r2SCAN+rVV10 run on tetragonal Nb2Fe2SnTe (P-4m2, #115) finished: total magnetic moment per atom = 0.00 μB per atom
r2SCAN meta-GGA run on hexagonal Ca4DyO5 (P6_3/mmc, #194) (remark: 4f moments left out) finished: total magnetic moment per atom = 0.00 μB per atom
r2SCAN meta-GGA run on monoclinic Ga2Al3O8 (C2/m, #12) finished: total magnetic moment per atom = 0.08 μB per atom
r2SCAN+U run on orthorhombic Nb2VO4 (Pnnm, #58) finished: total magnetic moment per atom = 0.00 μB per atom
r2SCAN+rVV10 run on AlGe3O8 (Cmmm) finished: total magnetic moment per atom = 0.00 μB per atom
r2SCAN meta-GGA run on orthorhombic ZnTh6S4 (Cmcm, #63) finished: total magnetic moment per atom = 0.00 μB per atom
r2SCAN meta-GGA run on triclinic TlLa2VMo2O12 (P-1, #2) finished: total magnetic moment per atom = 0.00 μB per atom
r2SCAN meta-GGA run on cubic ThIrSb (F-43m, #216) finished: total magnetic moment per atom = 0.00 μB per atom
r2SCAN meta-GGA run on MgAs2Se4 (C2/m) finished: total magnetic moment per atom = 0.00 μB per atom
r2SCAN meta-GGA run on hexagonal CsAuSi (P6_3/mmc, #194) finished: total magnetic moment per atom = 0.00 μB per atom
r2SCAN+rVV10 run on rhombohedral SnSe (R-3m, #166) finished: total magnetic moment per atom = 0.00 μB per atom
r2SCAN meta-GGA run on monoclinic LaGdFe2O6 (Pm, #6) (remark: the magnetic order is undecided) finished: total magnetic moment per atom = 0.70 μB per atom
r2SCAN+rVV10 run on orthorhombic SrSbSe2F (Pca2_1, #29) finished: total magnetic moment per atom = 0.00 μB per atom
r2SCAN meta-GGA run on orthorhombic GaS (Pnma, #62) finished: total magnetic moment per atom = 0.00 μB per atom
r2SCAN meta-GGA run on monoclinic HfZr7O12S4 (P2_1, #4) finished: total magnetic moment per atom = 0.00 μB per atom
r2SCAN meta-GGA run on hexagonal SrCo2Ga3Al6 (P6/mmm, #191) finished: total magnetic moment per atom = 0.00 μB per atom
r2SCAN meta-GGA run on rhombohedral BaCaNb2O6 (R32, #155) finished: total magnetic moment per atom = 0.00 μB per atom
r2SCAN meta-GGA run on rhombohedral CaAgI3 (R-3, #148) finished: total magnetic moment per atom = 0.00 μB per atom
DFT (PBEsol) run on tetragonal Ta4ReSi2As (I4/mcm, #140) finished: total magnetic moment per atom = 0.00 μB per atom
r2SCAN meta-GGA run on tetragonal Al2WN3 (I4/mmm, #139) finished: total magnetic moment per atom = 0.00 μB per atom
r2SCAN+rVV10 run on Heusler ScPd2Sn (Fm-3m) finished: total magnetic moment per atom = 0.00 μB per atom
r2SCAN+rVV10 run on orthorhombic ZnAl2As2Te (Cmc2_1, #36) finished: total magnetic moment per atom = 0.00 μB per atom
r2SCAN meta-GGA run on tetragonal ZnAl2GeAs4 (I-42m, #121) finished: total magnetic moment per atom = 0.00 μB per atom
r2SCAN+rVV10 run on Ba4Ga2Bi3P3 (Ama2) finished: total magnetic moment per atom = 0.00 μB per atom
r2SCAN meta-GGA run on cubic Hf3NbN4 (Pm-3m, #221) finished: total magnetic moment per atom = 0.00 μB per atom
rev-vdW-DF2 run on Ca3W2O3N4 (Cmc21) finished: total magnetic moment per atom = 0.00 μB per atom
r2SCAN+rVV10 run on K2PdV2O7 (C2/c) finished: total magnetic moment per atom = 0.00 μB per atom
HSE06 hybrid DFT run on tetragonal LaYBeSiO6 (P4/nmm, #129) finished: total magnetic moment per atom = 0.00 μB per atom
r2SCAN meta-GGA run on SnSiO4 (I41/amd) finished: total magnetic moment per atom = 0.00 μB per atom
r2SCAN meta-GGA run on orthorhombic SiC (Pnnm, #58) finished: total magnetic moment per atom = 0.00 μB per atom
r2SCAN meta-GGA run on trigonal Cd4TeS3 (P3m1, #156) finished: total magnetic moment per atom = 0.00 μB per atom
r2SCAN+rVV10 run on orthorhombic Ga2Ti2TaNbO12 (Cmm2, #35) finished: total magnetic moment per atom = 0.00 μB per atom